Computed values

When Pb4SSe2Te (space group P2/m, no. 10) (-0.8% biaxial strain in the (001) plane) is calculated with BEEF-vdW, the E_strain is 0.856 meV atom⁻¹ and the mean in-plane normal stress in the tension-positive convention is -0.528 GPa.
When V3C2N (space group Immm) (+1.5% biaxial strain in the (001) plane) is calculated with GFN1-xTB (tight binding), the E_strain is 5.496 meV atom⁻¹ and the mean in-plane normal stress in the tension-positive convention is 5.369 GPa.
We ran r²SCAN on ordered Al0.8Ga0.2N (space group Immm, no. 71) (-1.2% biaxial strain in the (001) plane) and found that its E_strain is 5.380 meV atom⁻¹ and its mean in-plane normal stress in the tension-positive convention is -8.653 GPa.
When TeP2O6F2 (space group P-3, no. 147) (-0.5% biaxial strain in the (0001) plane) is calculated with r2SCAN+D3(BJ), the E_strain is 0.111 meV atom⁻¹ and the mean in-plane normal stress in the tension-positive convention is -0.251 GPa.
We ran PET-OMAD-S (machine-learned potential) on BaCu4As2 (space group Cmmm, no. 65) (+1.2% biaxial strain in the (100) plane) and found that its E_strain is 2.128 meV atom⁻¹ and its mean in-plane normal stress in the tension-positive convention is 1.543 GPa.
We ran SevenNet-0+D3(BJ) (machine-learned potential) on Cs2Cd2SSe2 (space group C2/m) (+2% biaxial strain in the (100) plane, other dimensions held) and found that its E_strain is 3.662 meV atom⁻¹ and its mean in-plane normal stress in the tension-positive convention is 0.829 GPa.
We ran PET-OMat-S (machine-learned potential) on Nb2FePtSn2 (space group I-42d, no. 122) (+3% biaxial strain in the (100) plane) and found that its E_strain is 27.84 meV atom⁻¹ and its mean in-plane normal stress in the tension-positive convention is 7.583 GPa.
When GeSiC (space group P3m1, no. 156) (-2% uniaxial strain along [0001]) is calculated with r2SCAN+SOC (remark: doubtful), the E_strain is 4.960 meV atom⁻¹.